## CsHgScF6 [P312]
r²SCAN results
average volume per atom: 21.0 A^3/atom

## RbCu₂NiCl₈ [P3̄]
r2SCAN+U+rVV10 results
average volume per atom: 22.8 A^3/atom

## LiAg₃Mn₂O₆ [C2/m]
r2SCAN+U results
average volume per atom: 11.4 A^3/atom

## BaNi₂P₄ [Fddd]
r²SCAN results
average volume per atom: 17.4 A^3/atom